Task: estimate the PBEsol on r²SCAN geometries result for W on Ru's site in amorphous Ru70Ta30 (mean over sites) (remark: not checked against measurements; a learned potential made the glass).
Answer: substitutional formation energy referenced to bulk W and bulk Ru 0.40 eV

Q: What does DFT-HSE06 give for a H_i center in h-BN (at the measured lattice, charge +1, C3v symmetry)?
A: The d(H–N) at the defect is 1.038 angstrom and the H...N separation between the hydrogen of the defect and the closest acceptor it points towards is 2.504 angstrom.

Task: estimate the r²SCAN+SOC result for CaPtIn2 (Cmcm) (r2SCAN structure, axes a < c < b).
Answer: ballistic conductance per unit area across the (001) plane 0.496 ×10¹⁵ S/m², ballistic conductance per unit area across the (100) plane 0.484 ×10¹⁵ S/m², ballistic conductance per unit area across the (010) plane 0.338 ×10¹⁵ S/m², ballistic conductance per unit area across the (110) plane 0.464 ×10¹⁵ S/m², ballistic conductance per unit area across the (101) plane 0.483 ×10¹⁵ S/m² and ballistic conductance per unit area across the (011) plane 0.466 ×10¹⁵ S/m²

Task: estimate the harmonic transition-state theory on RPBE//rev-vdW-DF2 result for the reaction acac* → CH3CCHC(CH3)O* + O* on Al-terminated θ-CuAl2(001) (acac: acetylacetonate) (remark: the surface itself rearranges).
Answer: decadic logarithm of the forward rate coefficient in s⁻¹ at 200 °C 12.9, decadic logarithm of the forward rate coefficient in s⁻¹ at 300 °C 13.0 and decadic logarithm of the forward rate coefficient in s⁻¹ at 400 °C 13.1

Task: estimate the DFT-r2SCAN result for H_i in a-In-Zn-O (In:Zn = 5:1) (charge -1, with H bonded to In at 1.92 Å, In at 1.92 Å, In at 2.10 Å, and 2.35 Å from the nearest O) (remark: a learned potential made the glass; this method's wavenumbers just missed their lab check).
Answer: wavenumber of the stiffest harmonic H mode 1454 cm^-1 and Bader charge of H -0.48 e

Task: estimate the HSE06 on r²SCAN geometries result for an H atom (neighbours In at 1.83 Å (which has 5 O), Zn at 2.02 Å (4 O), In at 2.17 Å (4 O); nearest O at 2.31 and 2.62 Å) at interstitial H (charge -1; as H on metal; nearest metals In at 1.8 Å, Zn at 2.0 Å, In at 2.2 Å, In at 2.7 Å and Zn at 2.8 Å) in InGaZnO4 with an amorphous structure (remark: such values missed their lab check, which had only other elements; a learned potential made the glass; usually not the lowest form at this charge).
Answer: ²H quadrupole coupling constant C_Q 0.051 MHz and EFG tensor asymmetry 0.32

Q: What does r²SCAN+rVV10//rev-vdW-DF2 give for an adlayer of cod on Al/Ir-terminated IrAl(110) (1.02 nm² cell, cod: 1,5-cyclooctadiene) (remark: not checked against measurements; a forced packing, past saturation)?
A: The mean adsorption energy per adsorbate at 3.9 per nm² (negative values mean binding) is -0.98 eV.

Task: estimate the rev-vdW-DF2 with HSE06 band edges result for a Gd_Cu center in Cu2O (Pn-3m) (with the pure elements as reservoirs) (remark: not converged with the cell's size; the guest's 4f shell is frozen; not checked against measurements).
Answer: defect formation energy with EF halfway between the VBM and CBM -2.82 eV and preferred defect charge q with the electron chemical potential at mid-gap 2 e

Task: estimate the PBEsol + dilute-defect thermodynamics result for Al3Y (P6_3/mmc) (0.2 at.% excess Al) (remark: the same calculation in r2SCAN missed its lab check on diffusion in compounds; a lower path may exist).
Answer: Ea,eff for V_Y-mediated diffusion along [001] at 300 °C (formation + migration) 4.12 eV, Q_eff for c-axis diffusion via divacancies at 300 °C, E_f + Em 4.25 eV and c-axis effective activation energy for diffusion mediated by Y interstitials at 300 °C, E_f + Em 7.37 eV

Task: estimate the r²SCAN on r²SCAN+rVV10 geometries result for a free-standing (001) film of 6 cation layers cut from polar orthorhombic (Pca21) Hf0.5Zr0.5O2 (polar axis c, Hf and Zr in alternate planes, with 4 H2O taken up on each face per 26 Å² cell, faces named by its polarization as cut) (remark: the same calculation in r2SCAN+rVV10 missed its lab check; the film left that phase as it relaxed, and what it became depends on the search; rough, as the bare film leaves this phase).
Answer: average adsorption energy E_ads per H2O molecule, referenced to the clean slab (negative if favourable) -1.059 eV

Q: What does ωB97M-V/SMD//B3LYP-D4 give for Si-H bond cleavage in SiH(SiH3)2-H (Si cluster model) by aqueous HCl (3 further explicit waters, etchant at 1 mol/L, its parts already together, direct path with no adduct) (remark: this method missed its lab check)?
A: The gas-phase electronic energy component of the Gibbs free energy of activation at 25 °C is 18.6 kJ mol⁻¹, the continuum solvation contribution to ΔG‡ at 25 °C is 45.1 kJ mol⁻¹, the zero-point energy contribution to the Gibbs free energy of activation at 25 °C is -3.3 kJ mol⁻¹, the finite-temperature enthalpy correction to the Gibbs free energy barrier (without ZPVE) at 25 °C is 4.3 kJ mol⁻¹ and the entropy term (-TΔS) of the free energy barrier at 25 °C is 41.4 kJ mol⁻¹.

Task: estimate the DFT-r2SCAN result for a Co_i center in monoclinic HfO2 (P2_1/c) (net spin 2 μB at charge +1 and 1 μB at charge 0, in a metastable form at charge 0) (remark: such values missed their lab check).
Answer: lattice relaxation energy in charge state +1, starting from the relaxed structure of charge state 0 0.96 eV, Huang–Rhys S of the final charge state +1 after a vertical transition at the geometry of charge state 0 41, effective phonon energy at charge +1, +1/0 configuration coordinate 18 meV, lattice relaxation energy in charge state 0, starting from the relaxed structure of charge state +1 0.97 eV, Huang–Rhys S of the final charge state 0 after a vertical transition at the geometry of charge state +1 37 and effective phonon energy at charge 0, +1/0 configuration coordinate 21 meV

Task: estimate the CCSD(T)//ωB97X-D3(BJ) result for the gas-phase dissociation SiMe2Et → SiMeEt + CH3 (remark: not checked against measurements).
Answer: bond dissociation energy at 0 K 2.64 eV

Task: estimate the r²SCAN on HSE06 geometries result for a v_Si center in quartz (SiO2) (P3_221) (charge -1, spin 1/2, about C1 symmetry, nucleus: Si with 4 O at 1.61 to 1.64 Å, 1.64 Å from the atom with the most spin) (remark: this charge is never the stable one).
Answer: ∫(ρ↑ − ρ↓) dV over the atom's Voronoi cell -0.003 electrons

Q: What does LAK on r²SCAN geometries give for an O atom (bonded to 3 In and 1 Ga; 2.71 Å from the defect) at an O vacancy holding two H (charge +2; as one H on metal and a hydroxyl; the missing O was bonded to 2 In, 1 Ga and 1 Zn; nearest metals In at 1.6 Å, Ga at 2.4 Å, In at 2.5 Å, Zn at 2.8 Å and In at 3.7 Å) in amorphous In-Ga-Zn oxide (In:Ga:Zn = 4:1:1) (remark: such values missed their lab check; a learned potential made the glass)?
A: The ¹⁷O quadrupole coupling constant (C_Q) is 2.40 MHz.

Task: estimate the PBEsol on HSE06 geometries result for an Ir_i center in diamond cubic Si (charge 0, spin 1/2, about Cs symmetry, nucleus: Si with 4 Si at 2.36 to 2.37 Å, 5.95 Å from the atom with the most spin, mean of 2 alike).
Answer: ∫(ρ↑ − ρ↓) dV over the atom's Voronoi cell 0.014 electrons

Q: What does r²SCAN+SOC + Boltzmann transport with a constant mean free path give for KBi2 (Fd-3m) (r2SCAN structure) (remark: the same calculation in r2SCAN missed its lab check; without dispersion, so weakly bound layers or chains may lie too far apart)?
A: The effective carrier density derived from the magnitude of the averaged Hall coefficient at 295 K is 2.02 ×10²² cm⁻³ and the Hall mobility at 295 K divided by the mean free path in nm is 1.48 cm²/Vs.

Q: What does ωB97X-D3(BJ) give for gaseous Mg(NH2)(NEtMe)⁺ (doublet, cation of: amido(ethylmethylamido)magnesium)?
A: The zero-point energy is 3.627 eV.

Task: estimate the a collision-limit estimate on CCSD(T)//PBE0-D3(BJ) with Lindemann falloff result for the gas-phase reaction CHCCHCHCHO → CHCCHCHCO + H (remark: not checked against measurements).
Answer: upper bound on the rate constant as log10(k/s⁻¹), 300 °C, 100 Pa N2 -15.3

Task: estimate the r²SCAN+rVV10//rev-vdW-DF2 result for the bimolecular surface reaction of Al(CH3)3Cl and RhCl2 adsorbates to Al(CH3)2Cl and Rh(CH3)Cl2 adsorbates on the (111) face of rhodium (remark: the same calculation in rev-vdW-DF2 missed its lab check; a pose with a barely broken bond is lower; only an estimate, as no saddle converged; the slab's lower magnetic state isn't used; further bonds break past the saddle).
Answer: ETS − EIS, with the reactants adsorbed separately as the initial state 0.17 eV

Q: What does PBEsol + transition-state theory with r²SCAN vibrations give for the Si vacancy at the Pd-terminated Pd2Si(10-11) surface (Fe2P structure) (ideal cut, lowest-energy termination) (remark: the same calculation in r2SCAN missed its lab check on pure metals' adatoms; the vibrations may not be converged with the k-points; a lower path may exist; a lower form of the defect may exist; the crystal distorts easily, so it may depend on the cell; may be far off, as the crystal is nearly unstable)?
A: The log10 of the surface-defect hopping diffusivity in cm²/s at 300 °C, parallel to [010] is -13.8, the log10 surface mass diffusivity δD [cm³/s], stoichiometric crystal, [010] direction, 100 °C is -34.5, the log10 surface mass diffusivity δD [cm³/s], stoichiometric crystal, [010] direction, 300 °C is -25.4 and the log10 surface mass diffusivity δD [cm³/s], stoichiometric crystal, [010] direction, 400 °C is -22.8.

Task: estimate the TASK on r²SCAN geometries result for InGaZnO4 (space group R3m) doped with 1.4×10²¹ cm⁻³ Tl on 11.1% of the Ga sites (crystal with Ga and Zn in separate layers, periodic array of neutral dopants, at the undoped r2SCAN lattice, no spin-orbit coupling) (remark: not checked against measurements).
Answer: calculated intrinsic band gap of the host material 2.672 eV and calculated bandgap from the top of the filled bands to the bottom of the empty bands in the doped cell, on the sampled k-mesh 2.349 eV

Task: estimate the harmonic transition-state theory on rev-vdW-DF2 result for the reaction Mo(OH)* + H* → Mo* + H2O* on Mo(321) (remark: this method missed its lab check on barriers; the saddle is only one stage's, and another may be higher; DFT didn't follow the whole path).
Answer: log10 of the site-normalized forward rate constant in s⁻¹ at unit coverages, 200 °C -5.4, log10 of the site-normalized forward rate constant in s⁻¹ at unit coverages, 300 °C -2.0, log10 of the site-normalized forward rate constant in s⁻¹ at unit coverages, 400 °C 0.4 and log₁₀(k_−1/s⁻¹), reverse step, per site with θ = 1 for each reacting adsorbate, T = 300 °C 11.1

Task: estimate the r²SCAN+rVV10 result for Ca-substituted polar orthorhombic ZrO2 with Ca on 3.12% of cation sites and 1.56% of the O sites vacant to compensate it ((111) film at 0% biaxial strain, one quasi-random Zr31CaO63 cell, uniform polarization reversal through the tetragonal structure) (remark: not checked against measurements).
Answer: energy barrier to polarisation reversal, ΔEb 32.5 meV per formula unit, total energy change on polarization reversal with the dopant configuration frozen 14.3 meV per formula unit, c-axis spontaneous polarization, half the polarization change on switching 48.5 μC cm⁻² and spontaneous polarization Ps perpendicular to the film plane 28.3 μC cm⁻²

Q: What does ωB97X-D3(BJ) give for the protonolysis reaction NbCl5 + (CH3)2NNH2 → Nb(CH3N(CH3)NH)Cl4 + HCl in the gas phase?
A: The entropy change of the reaction at 298 K and 1 bar is -24.0 J/(mol K) and the ZPE correction to ΔH_rxn is -12.3 kJ mol⁻¹.

Task: estimate the binary-encounter-Bethe (BEB) theory on Hartree-Fock orbitals with an ωB97M-V threshold result for gaseous CoMe(CO)2 (name: dicarbonyl(methyl)cobalt) (remark: not checked against measurements; its ionization threshold is unsure; Hartree-Fock's electronic state may differ from DFT's).
Answer: rate coefficient for ionization by electron impact (Maxwell–Boltzmann distribution, k_BT_e = 2 eV) 2.8e-16 m³/s, rate coefficient for ionization by electron impact (Maxwell–Boltzmann distribution, k_BT_e = 3 eV) 1.9e-15 m³/s, rate coefficient for ionization by electron impact (Maxwell–Boltzmann distribution, k_BT_e = 5 eV) 1.2e-14 m³/s and rate coefficient for ionization by electron impact (Maxwell–Boltzmann distribution, k_BT_e = 10 eV) 6.3e-14 m³/s

Q: What does RPBE give for Al lattice self-diffusion (remark: the same calculation in r2SCAN missed its lab check)?
A: The total activation energy for diffusion is 1.24 eV.

Q: What does rev-vdW-DF2 give for SiCl3 on Si-terminated tetragonal MoSi2(112) (remark: some starts fell apart, so it may be short-lived)?
A: The shortest silicon-silicon bond from adsorbate to surface is 2.34 angstrom and the longest Cl-Si bond length in the adsorbate is 2.07 angstrom.

Task: estimate the r²SCAN+rVV10 result for t-ZrO2:Gd (P42/nmc) with 18.8% Gd on the cation sublattice and 4.69% charge-compensating V_O on the O sublattice (stress-free, one quasi-random Zr26Gd6O61 cell) (remark: the tetragonal cell is distorted, and is tetragonal only on average; nearer to cubic than to tetragonal).
Answer: ⟨Z*⟩ of Gd 4.04 e, ⟨Z*⟩ of Zr 5.37 e and ⟨Z*⟩ of O -2.69 e

Q: What does harmonic transition-state theory on optB88-vdW//rev-vdW-DF2 give for the reaction Ta(CH3)3Cl* + AlH(CH3)2Cl* → TaH(CH3)3Cl* + Al(CH3)2Cl* on the Al-terminated Al3Ta(110) surface (remark: the same calculation in rev-vdW-DF2 missed its lab check on barriers)?
A: The log10 of the site-normalized forward rate constant in s⁻¹ at unit coverages, 200 °C is 1.0, the log10 of the site-normalized forward rate constant in s⁻¹ at unit coverages, 300 °C is 2.8, the log10 of the site-normalized forward rate constant in s⁻¹ at unit coverages, 400 °C is 4.1 and the log₁₀(k_−1/s⁻¹), reverse step, per site with θ = 1 for each reacting adsorbate, T = 300 °C is 4.5.

Task: estimate the DFT-r2SCAN result for a single O atom inserted into amorphous Ru50Ta50 (in one cell, at the highest saddle of the easiest endless path, with nearby atoms Ta 2.00, Ta 2.04, Ru 2.10 Å away, without zero-point energy) (remark: not checked against measurements; for H in metallic glasses such barriers are mostly above the measured ones; a learned potential made the glass).
Answer: activation energy of permeability (per atom, from triplet-state O2 gas) -1.73 eV and activation energy of the diffusion coefficient 1.75 eV

Task: estimate the DFT-r2SCAN result for the rock-salt TaN(111)–fcc Cu(111) boundary where TaN ends in a plane of Ta atoms (listed from the bottom up, matched at 9:13 surface cells, strained by up to 1.2%, each crystal's close-packed rows turned from the last one's by 14°) (remark: an idealized interface).
Answer: net charge per unit area of the bottom TaN from Bader analysis 4.5 e/nm² and upper copper net Bader charge per unit area -4.5 e/nm²